DFT results

amorphous InGaZnO_x (In/Ga/Zn molar ratio 2/3/1), O atom (bonded to 2 In and 1 Ga; to 2 In, 1 Ga and 1 Zn without the defect; 3.72 Å from the defect) at interstitial H (charge -1; as a hydroxyl; nearest metals In at 2.6 Å, Ga at 2.8 Å, In at 2.9 Å, Ga at 3.0 Å and In at 3.1 Å) | DFT (r2SCAN) (remark: not checked against measurements; a learned potential made the glass; metals trap two of the electrons, and in HSE06 such forms are almost never as stable as charge +1; includes a lasting rearrangement of the glass; without the cell's charged background, about 0.2 eV higher per unit of positive charge; with the core hole its sign may differ) | ΔE_B(O 1s, initial state) with respect to the pristine-film O average: 0.19 eV | initial-state ΔBE(O 1s) vs. the same atom without the defect: 0.00 eV